{"compound": "W2MoCr", "space_group": "Fm-3m", "method": "DFT (PBEsol)", "remark": "without LO-TO splitting", "maximum zone-center phonon frequency (no LO-TO splitting) [1/cm]": 274}
{"compound": "CaInO2Cl", "space_group": "C2/m", "method": "DFT (r2SCAN)", "remark": "without LO-TO splitting", "maximum zone-center phonon frequency (no LO-TO splitting) [1/cm]": 589}
{"compound": "Na2BaP2", "space_group": "I4/mmm", "method": "PET-MAD-S 1.6 (machine-learned potential)", "remark": "without LO-TO splitting", "maximum zone-center phonon frequency (no LO-TO splitting) [1/cm]": 396}
{"compound": "Mg2IrCu3", "space_group": "R-3m", "method": "SevenNet-0 (machine-learned potential)", "remark": "without LO-TO splitting", "maximum zone-center phonon frequency (no LO-TO splitting) [1/cm]": 295}
{"compound": "YCuOS", "space_group": "P4/nmm", "system": "at 5 GPa", "method": "Hartree-Fock", "remark": "without LO-TO splitting", "maximum zone-center phonon frequency (no LO-TO splitting) [1/cm]": 584}
{"compound": "Sr3AsSb", "space_group": "Pmmn", "method": "DFT (r2SCAN)", "remark": "without LO-TO splitting", "maximum zone-center phonon frequency (no LO-TO splitting) [1/cm]": 168}
{"compound": "NaAlGeO4", "space_group": "I-4", "method": "DFT (PBEsol)", "remark": "without LO-TO splitting", "maximum zone-center phonon frequency (no LO-TO splitting) [1/cm]": 858}
{"compound": "NiRhF6", "space_group": "R-3", "system": "biaxially strained by -2.4% in the (0001) plane", "method": "PET-OMat-S (machine-learned potential)", "remark": "without LO-TO splitting", "maximum zone-center phonon frequency (no LO-TO splitting) [1/cm]": 591}
{"compound": "W3NbRh2", "space_group": "Fmm2", "method": "PET-MAD-S 1.6 (machine-learned potential)", "remark": "without LO-TO splitting", "maximum zone-center phonon frequency (no LO-TO splitting) [1/cm]": 335}
{"compound": "Mg3PI3", "space_group": "Pm", "method": "DFT (r2SCAN)", "remark": "without LO-TO splitting", "maximum zone-center phonon frequency (no LO-TO splitting) [1/cm]": 409}
{"compound": "IrRhZnGa", "space_group": "F-43m", "system": "biaxially strained by -3% in the (110) plane", "method": "DFT (PBEsol)", "remark": "without LO-TO splitting", "maximum zone-center phonon frequency (no LO-TO splitting) [1/cm]": 270}
{"compound": "Ni2PdSn", "space_group": "P63/mmc", "method": "PET-OMat-S (machine-learned potential)", "remark": "without LO-TO splitting", "maximum zone-center phonon frequency (no LO-TO splitting) [1/cm]": 241}